First-principles data

DFT-PBEsol gives the (100) surface of monoclinic NaNiO$_{2}$ (7.5 Å thin film) a work function of 5.78 eV.